ωB97X-D3(BJ) predicts that gaseous S(OH)(OtBu)⁺ (doublet, cation of: (tert-butoxo)(hydroxo)sulfur) has an E_ZPE of 3.832 eV.
RPBE//rev-vdW-DF2 gives the reaction Al(Me-amd)(C2H5)2* → Al(Me-amd)(C2H5)* + C2H5* on Al-terminated NiAl(100) (Me-amd: N,N'-dimethylacetamidinate) (remark: a bond is so stretched that an adsorbate may be little more than its pieces) an activation barrier relative to the adsorbed reactant of 0.45 eV.